{"formula": "β-Si3N4(0001) with surface densities of 6.0 nm⁻² for NH2 and 6.0 nm⁻² for NH", "case": "band of the symmetric C-H stretch of CH3 bonded to O (2 modes per cell) at the reacting site after the step N-H* + Si(nPr)(OMe)3 → N-Si(nPr)(OMe)2* + MeOH, supercell cross-section 1.5 nm²", "xc": "r2SCAN+rVV10", "remark": "not checked against measurements; the product may have lower forms", "IR intensity per cell with the field normal to the surface [km/mol]": 32}
{"formula": "Ir", "sg": "Fm-3m", "case": "Mn-H pair (Mn on Ir's site and interstitial H), 108-site supercell, 3.28 Å apart, sharing 3 host neighbours, H beside 6 Ir", "xc": "r²SCAN", "nearest H–Ir separation [Å]": 1.93}
{"formula": "amorphous oxide of In and Ga in the atomic ratio 1:2", "case": "O atom (neighbours Ga at 1.80 Å (which has 4 O), In at 2.09 Å (5 O), In at 2.17 Å (6 O); 2.52 Å from the defect) at an O vacancy holding one H (charge -1; as H on metal; the missing O was bonded to 1 In and 3 Ga; nearest metals Ga at 1.4 Å, Ga at 2.0 Å, Ga at 2.3 Å, In at 3.1 Å and Ga at 3.3 Å)", "xc": "HSE06 on r2SCAN geometries", "remark": "such values missed their lab check; a learned potential made the glass; metals trap two of the electrons, and in HSE06 such forms are almost never as stable as charge +1", "¹⁷O quadrupole coupling constant (C_Q) [MHz]": 4.67, "EFG asymmetry parameter η": 0.69}
{"formula": "AB-type thermal ALD of Ru on Ru(10-11) (A = Ru(EtCp)2, B = H2O)", "case": "doses: 10 Pa for 2 s then 100 Pa for 10 s, with 5 s purges", "xc": "a mean-field microkinetic model on optB88-vdW//rev-vdW-DF2 (worse than guessing on published processes)", "remark": "this model missed its lab check; the model has no sink for the precursor's carbon, so any that stays limits growth; no growth of Ru, with solid C favoured; that may be false, as this functional puts deposition too far uphill", "net Ru loading per cycle at T = 100 °C [atoms/nm²]": 0.00}
{"formula": "clean AlN(10-10) surface", "case": "C atom (bonded to 3 H and C; one of 2 alike) of intact adsorbed acetylacetone (enol), adsorbed at a surface density of 1.08 × 10¹⁴ per cm²", "xc": "HSE06 ΔSCF on r2SCAN+rVV10 geometries", "remark": "not checked against measurements; at best metastable, as a reacted form is lower", "C 1s core-level shift relative to C bonded to 3 H and C in gas-phase Hacac, averaged over 2 such atoms [eV]": -1.00}
{"formula": "diffusion of the interstitial O along the Σ5 (310)[001] symmetric tilt grain boundary in fluorite CoSi2", "xc": "RPBE", "remark": "not checked against measurements", "activation energy for migration along [001] [eV]": 1.61, "activation energy for migration along [1-30] [eV]": 1.41, "migration barrier along the easiest direction, referenced to bulk [eV]": 0.53, "migration barrier in the easiest direction minus the bulk's, plus the segregation energy [eV]": -0.99}
{"formula": "quartz (silicon(IV) oxide)", "sg": "P3221", "case": "complex formed by Hf replacing Si and Ge replacing Si, charge -1, spin 1/2, about C1 symmetry, nucleus: Hf with 5 O at 1.92 to 2.55 Å, part of the defect, 3.14 Å from the atom with the most spin", "xc": "DD-PBE0 on HSE06 geometries", "remark": "a lower, rearranged state exists", "spin density integrated over the atom's Voronoi cell [electrons]": 0.001}
{"formula": "SiH2Cl–Cl bond-breaking step SiH2Cl2* → SiH2Cl* + Cl* on Si-terminated t-WSi2(112) with 4.0 N(CH3)2 nm⁻² preadsorbed", "case": "cell cross-section 1.24 nm^2", "xc": "r2SCAN+rVV10//rev-vdW-DF2", "remark": "the same calculation in rev-vdW-DF2 missed its lab check on clean surfaces' barriers; the barrier may be too high, as the path starts above the reactants' lowest state", "activation energy from the adsorbed reactant [eV]": 1.04, "activation energy of the reverse reaction from the separately adsorbed products [eV]": 1.88, "transition-state energy relative to the gas-phase reactant [eV]": 0.66, "difference in gas-referenced transition-state energy between the covered and clean surfaces (covered − clean) [eV]": 0.48}
{"formula": "gas-phase ligand-exchange reaction TaH2I3 + BH3 → TaH3I2 + BH2I", "xc": "PBE0-D3(BJ)//ωB97X-D3(BJ)", "remark": "not checked against measurements", "molar reaction enthalpy Δ_rH at T = 298 K [kJ/mol]": 80.1}
{"formula": "elementary step AlH(CH3)2* → Al(CH3)2* + H* at the Al/Ru-terminated (110) surface of RuAl", "xc": "harmonic transition-state theory on rev-vdW-DF2", "remark": "this method missed its lab check on barriers; it probably has a faster way to split", "log10 k_fwd (s⁻¹) at 200 °C": 11.8, "log10 k_fwd (s⁻¹) at 300 °C": 12.3, "log10 k_fwd (s⁻¹) at 400 °C": 12.6, "300 °C reverse rate constant per site at unit coverages, log10(k/s⁻¹)": 11.1, "common logarithm of the reaction probability per molecule striking the surface from the gas at 300 °C": 0.0}
{"formula": "amorphous In-Ga oxide (In:Ga = 3:1)", "case": "O atom (bonded to 2 In and 1 Ga; 2.73 Å from the defect) at two interstitial H from a split H2 (charge 0; as one H on metal and a hydroxyl; the metals nearest to either H are In at 1.9 Å, In at 2.4 Å, Ga at 2.4 Å, In at 2.5 Å and In at 2.9 Å)", "xc": "HSE06 on r2SCAN geometries", "remark": "such values missed their lab check; a learned potential made the glass", "¹⁷O quadrupole coupling constant (C_Q) [MHz]": 4.94}
{"formula": "In2O3 in the amorphous state", "case": "In atom (bonded to 6 O at 2.11 to 2.28 Å), quenched, defect-free, sample ID 5", "xc": "r2SCAN with semicore states", "remark": "such values missed their lab check, which had only other elements; a learned potential made the glass", "QCC C_Q for In-115 [MHz]": -180}
{"formula": "amorphous 3:1:1 indium-gallium-zinc oxide", "case": "O atom (bonded to 3 In at 2.06 to 2.16 Å), quenched, defect-free, sample ID 6", "xc": "LAK on r2SCAN geometries", "remark": "such values missed their lab check; a learned potential made the glass; the sign means little, as η is near 1", "¹⁷O quadrupole coupling constant (C_Q) [MHz]": 3.77}
{"formula": "TiN film grown by thermal ALD from sequential Ti(C6H6)2 and NH3 exposures, in that order, on N/Ti-terminated TiN(100)", "case": "doses: 10 Pa for 2 s then 100 Pa for 10 s, with 5 s purges", "xc": "a mean-field microkinetic model on rev-vdW-DF2 (worse than guessing on published processes)", "remark": "this model missed its lab check; the model lacks some of a nitride's states, so a lack of growth may be false; growth from the precursor alone may be false; the model has no sink for the precursor's carbon, so any that stays limits growth; no growth of TiN; that may be false, as this functional puts deposition too far uphill; the lack of growth may be false, as a ligand can't leave in the model", "net N loading per cycle at T = 100 °C [atoms/nm²]": 0.00, "net Ti loading per cycle at T = 100 °C [atoms/nm²]": 0.00, "net N loading per cycle at T = 200 °C [atoms/nm²]": 0.00, "net Ti loading per cycle at T = 200 °C [atoms/nm²]": 0.00, "net N loading per cycle at T = 300 °C [atoms/nm²]": 0.14, "net Ti loading per cycle at T = 300 °C [atoms/nm²]": 0.14}
{"formula": "pristine Ta(110)", "case": "surface Ta atom (bonded to H and 10 Ta, and to C of the adsorbate; 0.1 Å above the adsorbate-free surface's top heavy atom) beside intact adsorbed SiMe3(NHSiMe3), adsorbed at a surface density of 0.81 × 10¹⁴ per cm²", "xc": "RPBE ΔSCF on r2SCAN+rVV10 geometries", "remark": "its lab check passed, but had no case like this", "BE(Ta 4f7/2) relative to the Fermi edge with single-line experimental calibration [eV]": 22.02, "Ta 4f7/2 chemical shift referenced to the substrate's own Ta 4f7/2 line [eV]": 0.45}
{"formula": "unsupported 6-cation-layer (010) slab cleaved from ferroelectric o-HfO2 (Pca21)", "case": "polar along c, each face carrying 2 HCl per 26 Å² surface cell", "xc": "one-shot HSE06 on r2SCAN+rVV10 orbitals and geometries", "remark": "not checked against measurements; the bare film is only metastable", "average adsorption energy E_ads per HCl molecule, referenced to the clean slab (negative if favourable) [eV]": -1.699}
{"formula": "gas-phase silylation MoCp2Cl2 + SiH4 → Mo(SiH3)CpCl2 + CpH", "xc": "transition-state theory with Eckart tunneling on ωB97M-V//ωB97X-D3(BJ)", "remark": "not checked against measurements; needs a change of spin, so may be far slower; another path, which needs no crossing of spins, may set the rate", "triplet-channel log_10(reaction probability per collision) at 100 °C and p → ∞": -30.5, "triplet-channel log_10(reaction probability per collision) at 200 °C and p → ∞": -24.8, "triplet-channel log_10(reaction probability per collision) at 300 °C and p → ∞": -21.1, "triplet-channel log_10(reaction probability per collision) at 400 °C and p → ∞": -18.4}
{"formula": "zinc-blende indium monophosphide", "sg": "F-43m", "case": "W replacing In, spin-polarized, total moment 2 μB at charge state +1 and 1 μB at charge state 0", "xc": "r²SCAN", "remark": "such values missed their lab check", "free-to-bound emission linewidth at 0 K (hole capture in charge state 0) [eV]": 0.11}
{"formula": "SiO2 on (11-20)-oriented SiC (4H polytype)", "case": "Si atom (bonded to 2 O at 1.64 to 1.69 Å, 1 C at 1.86 Å and 1 Si at 2.48 Å; 1.5 Å from the defect's centre; 0.6 Å into the amorphous SiO2 from the interface) at an O vacancy (charge 0; 1.7 Å into the amorphous SiO2 from the interface) in a stack", "xc": "HSE06 ΔSCF", "remark": "atoms' shifts narrowly missed their lab check; one small model of the interface; the frozen core made Si's shifts 12% too large in test molecules; includes this model's interface dipole", "Si 2p core-level shift (CLS) referenced to the average binding energy inside the 4H-SiC with the defect absent [eV]": 0.92}
{"formula": "monoclinic ZrO2", "sg": "P21/c", "case": "Se on O's site, on the O site with 3 Zr neighbours at a mean 2.09 Å, net spin 0 μB at charge 0 and 1 μB at charge -1", "xc": "r²SCAN", "remark": "one charge would lose its carrier to a band; the host also self-traps holes; such energies were too low in their lab check", "vertical PL energy, valence band hole captured by the defect at q = -1 [eV]": 3.63}
{"formula": "hydroxylated wurtzite ZnO(0001), with 5.6 bridging OH per nm²", "case": "Cl atom (bonded to 2 Zn of the surface) of reacted Cl2 (split into Cl (on Zn) and Cl (on O and Zn)), coverage 0.92 per nm²", "xc": "PBEsol ΔSCF on r2SCAN+rVV10 geometries", "remark": "its lab check passed, but had no case like this; the slab has an unscreened polarization field; the slab's own field lowers the top's lines by roughly 0.2 eV against the substrate's; other products may be lower", "binding energy E_b of the chlorine 2p3/2 level with respect to the vacuum level of the surface without adsorbates (calibrated to one measured line) [eV]": 201.54}
{"formula": "Sr-doped polar orthorhombic ZrO2 (Pca2₁) with Sr on 6.25% of cation sites and charge-compensating vacancies on 3.12% of O sites", "case": "0% biaxially strained (111) film, disorder represented by a single Zr30Sr2O62 SQS, concerted polarization flip via Pbcm as the oxygens pass between cations from one side of their plane to the other", "xc": "r2SCAN+rVV10", "remark": "this method missed its lab check; real films switch at far lower fields", "forward-switching intrinsic E_c, from the steepest gradient of the energy–polarization path [MV/cm]": 16.0, "homogeneous-switching coercive field from the path's steepest slope, backward [MV/cm]": 14.9}
{"formula": "Si28B24N54C8H10 model of amorphous SiBCN with 8 at.% hydrogen", "case": "reaction B-C + CH3OH → B-OCH3 + H-C of one molecule with one B-C bond, at one 1.6 Å bond picked as typical, with the attacked B bonded to 2 N and 1 C, and the leaving C to 4 B at angles of 108°, 118° and 119° to the bond, at the transition state", "xc": "r2SCAN+rVV10", "remark": "the glass is a bond-switching model", "ν_imag (rest of the glass frozen) [cm^-1]": 663, "internuclear distance r between the attacked boron and the leaving carbon [Å]": 1.86, "distance of the molecule's oxygen atom from the attacked boron atom [Å]": 1.63, "d(O_molecule–H_transferred) [Å]": 1.32, "distance between the leaving-group carbon and the transferring hydrogen [Å]": 1.25}
{"formula": "N on O's site in amorphous In-Ga-Zn oxide (In:Ga:Zn = 1:2:1)", "case": "charge +1, as N bonded to an O, with O bonded to Ga at 2.00 Å, Ga at 2.02 Å, and N bonded to Ga at 1.93 Å, Ga at 1.94 Å, In at 2.19 Å", "xc": "r²SCAN", "remark": "a learned potential made the glass", "O–N bond length [Å]": 1.506, "harmonic wavenumber of the highest localised defect vibration (host immobilised) [cm^-1]": 801, "net atomic charge of that O from Bader analysis [e]": -0.90, "net atomic charge of that N from Bader analysis [e]": -0.90}
{"formula": "single copper adatom at an A-type step, with its square microfacet, on Ag(111)", "xc": "transition-state theory on r2SCAN+rVV10", "remark": "this method missed its lab check on barriers", "ledge-diffusion hop rate per path along the step bottom at 25 °C [s⁻¹]": 610000, "ledge-diffusion hop rate per path along the step bottom at 100 °C [s⁻¹]": 1.4e+07, "ledge-diffusion hop rate per path along the step bottom at 250 °C [s⁻¹]": 5.2e+08, "ledge-diffusion hop rate per path along the step bottom at 400 °C [s⁻¹]": 3.8e+09}
{"formula": "rutile germanium(IV) oxide", "case": "Cr replacing Ge, charge -1, spin 3/2, about D2h symmetry, nucleus: Cr with 6 O at 1.94 to 1.97 Å, part of the defect and with the most spin", "xc": "DD-PBE0 on HSE06 geometries", "remark": "not checked against measurements", "C_Q(⁵³Cr) [MHz]": 4.99}
{"formula": "clean InAs(110)", "case": "band of the antisymmetric deformation of CH3 bonded to Si (mixed with the antisymmetric deformation of CH3 bonded to N; 7 modes per cell) at the reacting site after the step SiMe3(NMe2) → SiMe3* + NMe2*, supercell cross-section 1.6 nm²", "xc": "r2SCAN+rVV10", "remark": "not checked against measurements; the product may have lower forms", "IR intensity per cell with the field normal to the surface [km/mol]": 5.4}
{"formula": "4H-SiC", "sg": "P63mc", "case": "Si on C's site next to Si on C's site, 4H polytype, charge +1, Cs symmetry, local vibrational mode: the 2nd highest of 3, in a phonon gap", "xc": "RPBE at r2SCAN's lattice", "remark": "its lab check passed, but had no case like this", "harmonic vibrational frequency [cm^-1]": 651}
{"formula": "periclase (magnesium monoxide)", "case": "complex formed by Ga replacing Mg and Ga replacing Mg, charge 0, atom: O with 4 Mg at 1.96 to 2.23 Å and 2 Ga at 2.00 to 2.39 Å, 2.0 Å from the defect", "xc": "r²SCAN", "ground-state Bader charge of O [e]": -1.55, "O Bader charge variation ΔQ with respect to the perfect lattice [e]": 0.12}
{"formula": "ordered Hf0.5Zr0.5O2", "sg": "Pc", "case": "complex formed by a Zr vacancy defect and W replacing Hf, polar orthorhombic phase, Hf and Zr in alternate (001) planes, charge -3, spin 1/2, about C1 symmetry, nucleus: W with 7 O at 1.77 to 2.50 Å, part of the defect and with the most spin", "xc": "PBEsol on HSE06 geometries", "spin density integrated over the atom's Voronoi cell [electrons]": 0.687}
{"formula": "CO adsorbed on bare WC(0001), ending in W", "case": "coverage 1.14 per nm², intact", "xc": "RPBE", "shortest C_ads–W_surf bond distance [Å]": 1.99}
{"formula": "Rh(acac)(CO)2 adsorbed on Rh(111) precovered with 5.1 C2H5 per nm²", "case": "1.57 nm² cell, acac: acetylacetonate", "xc": "rev-vdW-DF2", "net Bader charge of the adsorbate [e]": -0.47, "Δφ on adsorption [eV]": -0.35, "highest harmonic vibrational frequency of the adsorbate [cm^-1]": 3110}